wurtzite zinc oxide (space group P63mc), hydrogen-for-oxygen substitution (H_O), charge state +1 by HSE → distance from H to Zn (the 3 nearest Zn) 2.00 Å, distance from H to Zn (the 4th nearest Zn) 2.38 Å